DFT results

r2SCAN predicts that Na2Mg2AsP in P-4m2 has a ΔE_f of -0.69 eV per atom. r2SCAN gives orthorhombic Y2TaCo2 in Immm a ΔE_f of -0.06 eV per atom. LDA predicts that orthorhombic TaTi3SiC2 in Cmcm (remark: doubtful: it includes the strain energy of another functional's geometry) has a ΔE_f of -0.83 eV per atom. MACE-MPA-0 (machine-learned potential) gives orthorhombic Ni5Al in Pmmn a ΔE_f of -0.26 eV per atom. PBEsol predicts that cubic InMnAu2 in Fm-3m has a ΔE_f of -0.07 eV per atom. r2SCAN predicts that rhombohedral In2Ga5P7 in R3m has a ΔE_f of -0.45 eV per atom. HSE06 predicts that NaBe4As3 in P4/mmm has a ΔE_f of -0.30 eV per atom. r2SCAN predicts that orthorhombic Au6InSn in Cmmm has a ΔE_f of -0.07 eV per atom. r2SCAN+rVV10 gives rhombohedral InB4P3N2 in R3m a ΔE_f of -0.24 eV per atom. TM gives tetragonal ZrAg5 in P4/mmm (remark: doubtful: it includes the strain energy of another functional's geometry) a ΔE_f of 0.01 eV per atom. vdW-DF2 gives monoclinic Ta4NbV3Fe4 in P2/m a ΔE_f of -0.07 eV per atom. BEEF-vdW gives orthorhombic W2VSnS8 in Imm2 (remark: doubtful: it includes the strain energy of another functional's geometry) a ΔE_f of -0.57 eV per atom. r2SCAN+rVV10 gives CuAgC8N6 in Cm (remark: doubtful: it includes the strain energy of another functional's geometry) a ΔE_f of 0.41 eV per atom. PET-OMAD-S (machine-learned potential) gives InGa3PNAs2 in Pmm2 a ΔE_f of -0.16 eV per atom. mBEEF gives BaCa3Pt6Cu2 in R3m (remark: doubtful: it includes the strain energy of another functional's geometry) a ΔE_f of -0.80 eV per atom. AM05 predicts that tetragonal Ba5Se4Te in I4/m (remark: doubtful: it includes the strain energy of another functional's geometry) has a ΔE_f of -1.95 eV per atom. RPA@r2SCAN gives orthorhombic PdAu2 in Cmcm a ΔE_f of -0.09 eV per atom. PBEsol gives Ni3Ag in Pmm2 a ΔE_f of 0.24 eV per atom. mBEEF gives TaCoSi in Pnma a ΔE_f of -0.65 eV per atom. PBEsol gives cubic BaWO3 in Pm-3m a ΔE_f of -2.51 eV per atom. HSE06 gives LiAg4Zn4 in I4/mmm a ΔE_f of -0.10 eV per atom. PBEsol predicts that trigonal TiMo2Si2C5 in P3m1 has a ΔE_f of 0.13 eV per atom. r2SCAN+D3(BJ) predicts that trigonal Ga7AlTeSe7 in P3m1 has a ΔE_f of -0.65 eV per atom. PET-OMat-S (machine-learned potential) predicts that AuCuIn2 in P-6m2 has a ΔE_f of 0.01 eV per atom. r2SCAN+SOC gives orthorhombic AuTl in Pnma a ΔE_f of -0.01 eV per atom. LDA predicts that HfNbO4 in I-4m2 (remark: doubtful: it includes the strain energy of another functional's geometry) has a ΔE_f of -3.28 eV per atom. r2SCAN+rVV10 predicts that tetragonal Ca2Ag2STeF2 in P4mm has a ΔE_f of -2.17 eV per atom. MACE-MPA-0 (machine-learned potential) predicts that tetragonal Al3Ni4 in I4/mmm has a ΔE_f of -0.44 eV per atom. LDA predicts that rhombohedral GeBi2Se2Te2 in R-3m has a ΔE_f of -0.02 eV per atom. vdW-DF-cx gives monoclinic Zr6Si2BC in C2/m (remark: doubtful: it includes the strain energy of another functional's geometry) a ΔE_f of -0.79 eV per atom. PBEsol predicts that cubic ReNi7 in Fm-3m has a ΔE_f of 0.06 eV per atom. LDA predicts that Pb2GeS4 in P21/m (remark: doubtful: it includes the strain energy of another functional's geometry) has a ΔE_f of -0.53 eV per atom.